formula & space group & theory & net spin moment [μB per atom] \\
\hline
BaSe3 & P-421m & r2SCAN+rVV10 & 0.00 \\
Ta6AlSb & Pm-3 & r²SCAN & 0.00 \\
TiVN & Pmn2$_{1}$ & r²SCAN & 0.00 \\
Fe$_{2}$IrSi & F-43m & r²SCAN & 1.28 \\